Crystal & Symmetry & Theory & Result \\
\hline
Ca2MgPd5Ga2 & P4/mbm & DFT-r2SCAN & interband ε2 at 3 eV 5.7; interband ε2 at 5 eV 5.8 \\
La2PdCu3Zn4 & P-4m2 & DFT-r2SCAN & shortest Cu–Zn distance 2.43 Å; shortest Pd–Zn distance 2.51 Å; shortest La–Pd distance 3.22 Å \\